{"formula": "tetragonal Al1 In1 Li2 S4", "sg": "P4̄2m, tetragonal", "xc": "r2SCAN+rVV10", "heat of formation [eV per atom]": -1.29}
{"formula": "hexagonal Pd1 Sb1 Ti6", "sg": "P6₃/mmc, hexagonal", "xc": "r²SCAN", "maximum atomic magnetic moment μ_max [μB]": 0.91, "saturation magnetisation μ_0M_s [T]": 0.09, "magnitude of the spin polarisation P at the Fermi energy [%]": 19, "magnetic energy difference ΔE = E_other − EFM (lowest-energy other order) [meV per magnetic atom]": -33.3}
{"formula": "hexagonal B2 Os3 Zr1", "sg": "P6/mmm, hexagonal", "xc": "PBE", "crystallographic density Dx [g cm⁻³]": 14.53, "energy relative to competing phases [meV/atom]": 178, "atomization energy per atom [eV per atom]": 7.65, "electronic DOS g(EF) [per eV per atom]": 0.72}
{"formula": "Ba2CuPdO4", "sg": "Amm2", "xc": "r²SCAN", "heat of formation [eV per atom]": -1.81}